In experiments on Na3Sb (P63/mmc), the band gap is 1.1 eV (α). With HSE06, we obtain for hexagonal Na3Sb (P63/mmc) a theoretical bandgap of 1.04 eV.
Calculations on rubidium aluminate (I4̄2d, #122) with GW (G0W0@r2SCAN) yield a theoretical bandgap of 7.08 eV.
Calculations on Na₅N₃Cl₄ (C2/m, #12) with DD-RSH-CAM yield a theoretical bandgap of 7.72 eV.
Calculations on ThCr2Si2-type Ir₂LuSi₂ with r2SCAN+rVV10 yield a theoretical bandgap of 0.00 eV.
Experimentally, LaMg3 (Fm-3m) has a band gap of 0 eV (a metal, no gap). With PBE, we obtain for LaMg3 (Fm-3m) a theoretical bandgap of 0.00 eV.
With an optimally tuned hybrid with spin-orbit coupling, we obtain for Sn2TeO7 (C2221) a theoretical bandgap of 3.12 eV.
Calculations on Be₂RbF₅ (P321, #150) with HSE06 yield a theoretical bandgap of 9.37 eV.
With r2SCAN, we obtain for Cs₂Ge₂O₃ (Pnma, #62) a theoretical bandgap of 3.16 eV.
With r2SCAN, we obtain for K4Li6O5 (I4/mmm) a theoretical bandgap of 3.82 eV.
Calculations on BiLuO₄ (P4/nbm, #125) with HSE06 yield a theoretical bandgap of 2.13 eV.
With r2SCAN, we obtain for ZnCuLaAs₂ (P3m1, #156) a theoretical bandgap of 0.29 eV.
With HSE06, we obtain for Cs₈S₁₁ (Pm, #6) a theoretical bandgap of 2.27 eV.
Experiment gives SnS2 (P-3m1) a band gap of 2.22 eV (hexagonal, 300 K). Calculations on 1T-stannic sulfide with HSE06 yield a theoretical bandgap of 2.11 eV.
With HSE06, we obtain for SnBaPoO₆ (P312, #149) a theoretical bandgap of 3.14 eV.
Calculations on B2 iron rhodium (Pm3̄m, #221) with r2SCAN+rVV10 yield a theoretical bandgap of 0.00 eV.
Calculations on BaRb₂H₄ (I4̄2d, #122) with HSE06 yield a theoretical bandgap of 3.84 eV.
With r2SCAN, we obtain for ZrCdKF₇ (Cmcm, #63) a theoretical bandgap of 6.10 eV.
Calculations on CsSbO₃ (R3̄, #148) with HSE06 yield a theoretical bandgap of 4.13 eV.
Calculations on Ca5YPt2 (P-1) with r2SCAN yield a theoretical bandgap of 0.00 eV.
With HSE06, we obtain for Au₂CaS₂ (I4₁/amd, #141) a theoretical bandgap of 2.08 eV.
Calculations on BaBr2·2H2O (I4mm) with r2SCAN yield a theoretical bandgap of 5.16 eV.
With r2SCAN, we obtain for GeVSe (P4/nmm, #129) a theoretical bandgap of 0.00 eV.
Calculations on cubic SrF2 (Fm-3m) with r2SCAN+U yield a theoretical bandgap of 7.60 eV.
With HSE06, we obtain for ScCsS₂ (R3̄m, #166) a theoretical bandgap of 2.59 eV.